DFT results

- O5 Sr1 Te1 Zn1 (No. 15): r2SCAN shifted to the HSE06 gap onset of direct absorption at 1 per μm 4.04 eV, calculated onset above band gap 0.38 eV, onset of direct absorption at 10 per μm 4.79 eV, direct absorption at 589 nm 0.00 per μm, efficiency of an ideal solar cell 0.5 μm thick by direct absorption 0.0 %
- B2 O6 Sr3 (No. 167): r2SCAN shifted to the HSE06 gap onset of direct absorption at 1 per μm 6.98 eV, calculated onset above band gap 0.69 eV, onset of direct absorption at 10 per μm 7.61 eV, direct absorption at 589 nm 0.00 per μm, efficiency of an ideal solar cell 0.5 μm thick by direct absorption 0.0 %
- Ca1 Hf1 O3 (No. 99): r2SCAN shifted to the HSE06 gap onset of direct absorption at 1 per μm 5.81 eV, calculated onset above band gap 0.64 eV, onset of direct absorption at 10 per μm 6.36 eV, direct absorption at 589 nm 0.00 per μm, efficiency of an ideal solar cell 0.5 μm thick by direct absorption 0.0 %
- C7H5CuN3O2 (No. 62): r2SCAN+rVV10 shifted to the HSE06 gap onset of direct absorption at 1 per μm 3.64 eV, calculated onset above band gap 0.27 eV, onset of direct absorption at 10 per μm 4.69 eV, direct absorption at 589 nm 0.00 per μm, efficiency of an ideal solar cell 0.5 μm thick by direct absorption 0.7 %